[r2SCAN] V₃SrO₉ [C222₁]: ΔEf = -2.49 eV per atom
[r2SCAN] Zr₂HfCa₂C₃O₂ [I4/mmm]: ΔEf = -1.81 eV per atom
[r2SCAN] V2W [P-3m1], no spin: ΔEf = -0.06 eV per atom
[r2SCAN] CuBaH [P6₃/mmc]: ΔEf = -0.23 eV per atom
[r²SCAN+rVV10] TiCd₃₀Se₃₂ [P4̄3m]: ΔEf = -0.71 eV per atom
[r2SCAN] PdIr₄RhMn₅ [P4/nmm]: ΔEf = -0.42 eV per atom
[r2SCAN] Sr2ZrTaO6 [P21/c]: ΔEf = -3.35 eV per atom
[r²SCAN+rVV10] Sn₃O₄ (tritin tetroxide) [Pca2₁]: ΔEf = -1.62 eV per atom
[r2SCAN] Cu₇Bi₈S₁₅ [Pm]: ΔEf = -0.31 eV per atom
[r2SCAN] Ir₂B [P2₁/m]: ΔEf = -0.20 eV per atom
[r2SCAN] Sc₂Ba₃Te₂O₁₂ [P6̄m2]: ΔEf = -2.48 eV per atom
[r2SCAN] LiNa₃F₄ [Pm3̄m]: ΔEf = -2.95 eV per atom